First-principles data

La2ScAlO6 (P-6m2) / r2SCAN / lattice constant a: 3.742 Å / lattice constant c: 11.81 Å / density: 5.166 g/cm³ / mean distance to the nearest neighbour: 2.050 Å
Bi2 Pb1 Se4, atomically thin sheet, uniaxial strain of +2% in the sheet plane, transverse to the shortest primitive vector / PBE / calculated band gap: 0.80 eV
ordered Ge0.25Si0.75O2 (P3, #143) / r2SCAN+D3(BJ) / calculated smallest direct gap: 5.459 eV
SrBaF4 (P4/mmm) / WC (remark: doubtful) / hole mass (harmonic mean over directions): 2.886 m_e
Ge1 N4 Si2 (Pm, #6), biaxially strained by -1.5% in the (001) plane / PBE / calculated smallest direct gap: 4.037 eV
GeScSbTe4 (R3m), +1.6% biaxial strain in the (0001) plane, other dimensions held / rev-vdW-DF2 / energy relative to the unstrained cell: 4.140 meV/atom / mean in-plane stress, positive in tension: 1.391 GPa
GeSi2 (Imm2), at 2 GPa / Tersoff (force field) / volume: 20.4 Å³ per atom
t-BaSnF4 / LDA / volume: 16.0 Å³ per atom